DFT results

SnAlAgS4 in No. 82 was studied in HSE06, where its volume per atom equals 24.4 Å³/atom.